Calculations on KAu4Sn6 [Fddd] with DFT-r2SCAN yield a bulk elastic modulus of 63 GPa. With DFT-r2SCAN, we obtain for intermetallic Mg3HfNi8 [R3m, #160] a bulk elastic modulus of 153 GPa. Calculations on CrSmTeO6 [P-31c, #163] with r²SCAN+U yield a bulk elastic modulus of 158 GPa. With r²SCAN+U, we obtain for Cu2NiSiO5 [C2/c] a bulk elastic modulus of 109 GPa. With DFT-r2SCAN, we obtain for Ca5Si3 (calcium silicide) [I4/mcm, #140] a bulk elastic modulus of 43 GPa. With DFT-r2SCAN, we obtain for Co3Pd [P63/mmc] a bulk elastic modulus of 204 GPa. Calculations on Ca3Pd20Ge6 (calcium palladium germanide) [Fm-3m, #225] with DFT-r2SCAN yield a bulk elastic modulus of 135 GPa. Calculations on SrTi2Nb2O6 (strontium titanium niobium oxide) [P4/mmm, #123] with DFT-r2SCAN yield a bulk elastic modulus of 196 GPa.